Computed values

α-cristobalite SiO2(101) with 4.9 single silanols per nm², Hf atom (in C6H20Hf2N3O3; bonded to 3 O, and to 2 O of the surface) of the adsorbed product of the step Hf-O-H* + Hf(NMe2)4 → Hf-O-Hf(NMe2)3* + HNMe2 (earlier: HfCl4 binds at O-H and loses Cl as HCl, then H2O replaces the grafted group's Cl with OH, releasing HCl (three times)), coverage 0.61 per nm² by r2SCAN ΔSCF on r2SCAN+rVV10 geometries (remark: not checked against measurements; the product may have lower forms; less sure, as electrons probably drifted into a level that the hole pulls down; less sure for a transition metal in a compound) => ΔBE(Hf 4f7/2) vs. Hf bound to 4 N in Hf(NMe2)4(g) 2.24 eV, final-state (screening) part of the Hf 4f7/2 shift (relative to Hf bonded to 4 N in gaseous Hf(NMe2)4) -0.03 eV
amorphous HfO2 surface at a coverage of 6.7 OH per nm², surface Hf atom (bonded to 7 O; 2.6 Å below the adsorbate-free surface's top heavy atom) beside intact adsorbed HfCp(NMe2)3, 0.84 nm⁻² coverage by HSE06 ΔSCF on r2SCAN+rVV10 geometries (remark: its lab check passed, but had no case like this; one small patch, and a learned potential made the glass; at best metastable, as a reacted form is lower; a bond of the surface opens; less sure for a transition metal in a compound) => ΔEB(Hf 4f7/2) relative to the substrate line 0.62 eV
clean c-TaN(100) with a distorted structure, Hf atom (bonded to 3 N and 5 C, and to N of the surface) of intact adsorbed HfCp(NMe2)3, 0.65 nm⁻² coverage by RPBE ΔSCF on r2SCAN+rVV10 geometries (remark: not checked against measurements; the thin slab distorts; the surface is metastable, as it has a lower form; the slab is probably too thin, so it may be 0.4 eV off; a bond of the surface opens; less sure for a transition metal in a compound) => core-level Hf 4f7/2 binding-energy shift (relative to Hf bonded to 3 N and 5 C in gaseous HfCp(NMe2)3, after adding the adsorbate-free surface's work function) -1.43 eV